Simulation summary

Q: What does DFT-r2SCAN give for an O atom (bonded to 2 In and 1 Ga; 3.43 Å from the defect) at interstitial H (charge -1; as H on metal; nearest metals In at 1.9 Å, In at 2.0 Å, Ga at 3.2 Å, Ga at 3.3 Å and Ga at 3.4 Å) in InGaZnO₄ in the amorphous state (remark: such values missed their lab check; a learned potential made the glass; usually not the lowest form at this charge; includes a lasting rearrangement of the glass)?
A: The electric quadrupole coupling constant C_Q of the O-17 nucleus is 6.28 MHz and the quadrupolar asymmetry parameter η_Q is 0.26.